Computed values

formula	symmetry	system	functional	result
La<sub>2</sub>CoIr<sub>3</sub>Ge<sub>4</sub>	P-4m2, #115	-	r2SCAN	abs(C<sub>Q</sub>) for Co 20.1 MHz; highest pure quadrupole resonance frequency of cobalt 4.30 MHz
Li<sub>2</sub>USeS<sub>2</sub>	C2/m, #12	-	r2SCAN	number of electrons in occupied 6d states per U atom 2.4; number of electrons in occupied 5f states per U atom 2.9; normalized first moment of the occupied U 5f projected density of states about E<sub>F</sub> -1.15 eV; number of electrons in occupied 4p states per Se atom 4.7; normalized first moment of the occupied Se 4p projected density of states about E<sub>F</sub> -2.87 eV; number of electrons in occupied 3p states per S atom 4.7
Sc<sub>5</sub>CuAg<sub>4</sub>	P4/mmm, #123	-	r2SCAN	ħω_p 4.89 eV; root mean square (RMS) electron velocity on the Fermi surface 5.12 ×10⁵ m/s; ρ<sub>0</sub> × λ 10.9 ×10⁻¹⁶ Ω m²; ω<sub>p</sub>,min 4.60 eV; largest principal value of ω<sub>p</sub> 5.03 eV; best-axis ρλ 10.1 ×10⁻¹⁶ Ω m²
Pd<sub>7</sub>Cu<sub>2</sub>	C2/m, #12	-	r2SCAN	C<sub>46</sub> 0.4 GPa
Na<sub>2</sub>PuSe<sub>3</sub>	C2/m, #12	-	r2SCAN+rVV10	net magnetization 0.0 μ_B/atom
Sc<sub>2</sub>TiNiIr<sub>2</sub>Al<sub>3</sub>	Amm2, #38	-	r2SCAN	enthalpy of formation -0.9 eV/atom
Rb<sub>2</sub>CdNpO<sub>6</sub>	Fm-3m, #225	-	r2SCAN	number of electrons in occupied 5f states per Np atom 3.6; normalized first moment of the occupied Np 5f projected density of states about E<sub>F</sub> -2.24 eV; number of electrons in occupied 2p states per O atom 4.7; normalized first moment of the occupied O 2p projected density of states about E<sub>F</sub> -2.00 eV
AmAt<sub>2</sub>·2H<sub>2</sub>O	C2/c, #15	-	r2SCAN	enthalpy of formation -1.2 eV/atom
LiMg(NH<sub>3</sub>)<sub>2</sub>(BH<sub>4</sub>)<sub>3</sub>	P6<sub>3</sub>/m, #176	-	r2SCAN with spin–orbit coupling	valence-band spin-splitting energy 0.00 meV; valence-band spin-splitting coefficient α 0.00 eV Å; energy separation of the spin-split conduction bands 0.00 meV; conduction-band spin-splitting coefficient α 0.00 eV Å
Sr<sub>6</sub>N<sub>3</sub>ClF<sub>2</sub>	P-3m1, #164	-	r2SCAN	number of electrons in occupied 2p states per N atom 4.9; centroid of the occupied N 2p PDOS (E<sub>VBM</sub> = 0) -0.34 eV; number of electrons in occupied 3p states per Cl atom 5.7; centroid of the occupied Cl 3p PDOS (E<sub>VBM</sub> = 0) -4.85 eV; number of electrons in occupied 2p states per F atom 5.8; centroid of the occupied F 2p PDOS (E<sub>VBM</sub> = 0) -6.04 eV
SrIn<sub>4</sub>	C2/m, #12	-	r2SCAN	σ<sub>abs</sub>/V for a small spherical nanoparticle in water at λ = 400–700 nm 11 μm²/μm³; σ<sub>abs</sub>/V for a small spherical nanoparticle in water at λ = 700–1350 nm 3.9 μm²/μm³
Na<sub>2</sub>CeSbTe<sub>4</sub>	P2/m, #10	121Sb Mössbauer spectrum	r2SCAN+rVV10	Sb IS vs. InSb -7.17 mm/s; nuclear quadrupole coupling constant of antimony -1.08 mm/s; V<sub>zz</sub>(Sb) 2.47 ×10²¹ V/m²; η<sub>Q</sub>(Sb) 0.64